DFT results

r²SCANh run on Zn₃Li₂GeP₄ in P4̄2m, #111 finished: theoretical electronic band gap = 0.85 eV
r²SCAN+rVV10 run on GaCu₃Te₄ in I4̄2m, #121 finished: theoretical electronic band gap = 0.00 eV
hybrid DFT (HSE06) run on ordered RbGa₀.₅Al₀.₅Sn₂ in Cc, #9 finished: theoretical electronic band gap = 0.62 eV
hybrid DFT (HSE06) run on LuYInSbO7 in Imma finished: theoretical electronic band gap = 3.91 eV